Computed values

At the PBEsol level, D022 ZrAl3 [I4/mmm] shows a K0 of 108 GPa.